RhSc2Si2 in P4/mbm | r2SCAN | mean Bader basin volume V_Bader of Sc: 11.1 Å3 | mean Bader basin volume V_Bader of Rh: 23.0 Å3 | mean Bader basin volume V_Bader of Si: 18.8 Å3
Ga2AuMg3YGd2 in Amm2 | r2SCAN | mean Bader basin volume V_Bader of Gd: 20.7 Å3 | mean Bader basin volume V_Bader of Y: 18.0 Å3 | mean Bader basin volume V_Bader of Mg: 8.0 Å3 | mean Bader basin volume V_Bader of Au: 45.8 Å3 | mean Bader basin volume V_Bader of Ga: 37.9 Å3
Mn6YAs4 in P-6m2 | r2SCAN | mean Bader basin volume V_Bader of Y: 15.3 Å3 | mean Bader basin volume V_Bader of Mn: 13.0 Å3 | mean Bader basin volume V_Bader of As: 22.9 Å3
NiIr3 in Cmmm | r2SCAN | mean Bader basin volume V_Bader of Ni: 9.8 Å3 | mean Bader basin volume V_Bader of Ir: 14.9 Å3
Ni3Cr2VP6O24 in R3 | r2SCAN+U | mean Bader basin volume V_Bader of Ni: 8.3 Å3 | mean Bader basin volume V_Bader of Cr: 8.5 Å3 | mean Bader basin volume V_Bader of V: 6.4 Å3 | mean Bader basin volume V_Bader of P: 2.9 Å3 | mean Bader basin volume V_Bader of O: 14.4 Å3
Sr2CrO4 in Pnma | r2SCAN+U | mean Bader basin volume V_Bader of Sr: 17.0 Å3 | mean Bader basin volume V_Bader of Cr: 8.2 Å3 | mean Bader basin volume V_Bader of O: 15.5 Å3
UK3Cl6 in P21/c | r2SCAN+U | mean Bader basin volume V_Bader of K: 22.3 Å3 | mean Bader basin volume V_Bader of U: 21.7 Å3 | mean Bader basin volume V_Bader of Cl: 38.2 Å3
SmRb5O4 in Pmmn | r2SCAN+rVV10 | mean Bader basin volume V_Bader of Rb: 27.6 Å3 | mean Bader basin volume V_Bader of Sm: 20.6 Å3 | mean Bader basin volume V_Bader of O: 21.5 Å3
Nb4GaTe4Se4 in F-43m | r2SCAN+rVV10 | mean Bader basin volume V_Bader of Ga: 17.4 Å3 | mean Bader basin volume V_Bader of Nb: 14.9 Å3 | mean Bader basin volume V_Bader of Te: 33.5 Å3 | mean Bader basin volume V_Bader of Se: 29.5 Å3
RbKAgAs in P21/m | r2SCAN+rVV10 | mean Bader basin volume V_Bader of Rb: 28.9 Å3 | mean Bader basin volume V_Bader of K: 23.0 Å3 | mean Bader basin volume V_Bader of Ag: 30.0 Å3 | mean Bader basin volume V_Bader of As: 40.1 Å3
6H-perovskite Ir2LaBa3O9 | r2SCAN | mean Bader basin volume V_Bader of Ba: 23.6 Å3 | mean Bader basin volume V_Bader of La: 17.2 Å3 | mean Bader basin volume V_Bader of Ir: 11.2 Å3 | mean Bader basin volume V_Bader of O: 13.4 Å3
Sc4C2PS in P-6m2 | r2SCAN | mean Bader basin volume V_Bader of Sc: 9.8 Å3 | mean Bader basin volume V_Bader of C: 17.9 Å3 | mean Bader basin volume V_Bader of P: 25.5 Å3 | mean Bader basin volume V_Bader of S: 23.2 Å3